Simulation summary

| crystal | space group | expt. | functional | result |
|---|---|---|---|---|
| quaternary Heusler VCoRuSi | - | - | r²SCAN | d ln μ/d ln V of the magnetic moment μ 0.32; inverse volume compressibility 247 GPa |
| cubic Laves phase ThRu2 | - | - | r²SCAN | average QTAIM charge of Th 1.46 e; average QTAIM charge of Ru -0.73 e |
| VMnAl | No. 107 | - | r²SCAN | V 3d projected DOS at the Fermi level (states/eV per V atom) 0.43; Mn 3d projected DOS at the Fermi level (states/eV per Mn atom) 0.25; Al 3p projected DOS at the Fermi level (states/eV per Al atom) 0.11 |
| C14H6Cl2F4N6 | No. 14 | - | r²SCAN+rVV10 | average volume per atom 11.1 Å³ per atom |
| C14H13F2N3O2S | No. 2 | - | HSE | calculated band gap 2.85 eV |
| NiTeSe | P3m1 | - | r²SCAN+rVV10 | average QTAIM charge of Ni 0.26 e; average QTAIM charge of Te 0.15 e; average QTAIM charge of Se -0.40 e |
| PtGa2Al8 | C2/m | - | r²SCAN | spectral reflectance R(λ) at 450 nm 76 %; spectral reflectance R(λ) at 550 nm 76 %; spectral reflectance R(λ) at 633 nm 75 %; spectral reflectance R(λ) at 650 nm 75 % |
| MnV(PO4)2F2 | No. 2 | - | r²SCAN+U | distance to the convex hull 18 meV per atom; D_calc 3.33 g cm⁻³ |
| CaAg3 | P63/mmc | - | r²SCAN | calculated band gap 0.00 eV |
| Ag3Al5 | Amm2 | - | r²SCAN | small-sphere absorption in water over the 400–700 nm range 8.6 μm²/μm³; small-sphere absorption in water over the 700–1350 nm range 1.8 μm²/μm³ |
| Eu2Mg(BO3)2 | No. 12 | - | r²SCAN | magnitude of e²qQ/h at the Mg site 4.64 MHz; highest Mg NQR frequency 1.29 MHz; V_zz at the B nucleus 2.65 ×10²¹ V/m²; asymmetry parameter of the electric field gradient at B 0.06; magnitude of e²qQ/h at the B site 2.60 MHz; highest B NQR frequency 1.30 MHz |
| Dy2CdS4 | No. 227 | - | r²SCAN+rVV10 | energy separation between the two highest valence bands 0.00 eV |
| GdOs2Si2 | No. 139 | - | r²SCAN | net spin moment 1.44 μB per atom |
| MnPdCu4 | No. 12 | - | r²SCAN | calculated band gap 0.00 eV |
| LiAgCoCl6 | No. 15 | - | r²SCAN+U | density of states at the Fermi level 0.36 per eV per atom |
| Tb2InGe2 | P4/mbm | - | r²SCAN | real part of the dielectric function at 633 nm 0.85; imaginary permittivity ε″ at 633 nm 28 |
| Sr4SnI4 | No. 12 | - | r²SCAN+rVV10 shifted to the HSE06 gap | long-wavelength index of refraction 2.47; high-frequency relative permittivity 6.12; index of refraction at 589 nm 2.83; Δn (long-wavelength limit) 0.187; birefringence value (Δn) at λ = 589 nm 0.520; direct-transition absorption onset at α = 1 × 10⁴ cm⁻¹ 0.82 eV |
| Al5O7(OH) | No. 186 | - | r²SCAN | average volume per atom 8.4 Å³ per atom |
| Nb3VMo4 | No. 47 | - | r²SCAN | spectral width of the indefinite-permittivity range 0.00 eV; average interband dielectric loss factor ε″ over the 800–2500 nm band 38 |
| SiO2 | No. 9 | SiO2 (amorphous, fused silica): bulk modulus 37 GPa (298 K, adiabatic) | r²SCAN | bandgap pressure coefficient α_P 122 meV/GPa; calculated change in band gap per unit volumetric strain -2.35 eV; calculated dE_g^dir/d ln V -2.35 eV; inverse volume compressibility 19.3 GPa |
| RbCmSe4 | No. 125 | - | r²SCAN+rVV10 | Cm-site μ_spin magnitude (incl. SO coupling) 6.63 Bohr magnetons |
| Mg2In3CrS8 | No. 166 | - | r²SCAN | average QTAIM charge of Mg 1.68 e; average QTAIM charge of In 1.47 e; average QTAIM charge of Cr 1.46 e; average QTAIM charge of S -1.16 e |
| Na2RuTeO6 | No. 146 | - | r²SCAN | m_e* (∥ ab) 8.4 m_0; electron effective mass along the c axis 36 m_0 |
| Hf2Al4C5 | No. 166 | - | r²SCAN | ε_2^inter(0.5 eV) 8.6; ε_2^inter(0.75 eV) 3.2; ε_2^inter(1 eV) 4.0; ε_2^inter(1.25 eV) 6.4; ε_2^inter(1.5 eV) 9.5; ε_2^inter(2 eV) 13 |